Calculated properties

zinc blende boron nitride, Co dopant on a B site, charge 0, spin 1, about Cs symmetry, nucleus: B with 4 N at 1.55 to 1.58 Å, 2.59 Å from the atom with the most spin, mean of 2 alike / DD-PBE0 on HSE06 geometries / isotropic hyperfine parameter a for ¹¹B 1.89 MHz / A_dip(¹¹B) (A∥ = A_iso + 2A_dip) 1.25 MHz / boron-11 quadrupole coupling constant (QCC) -0.20 MHz / Voronoi spin population of the atom 0.004 electrons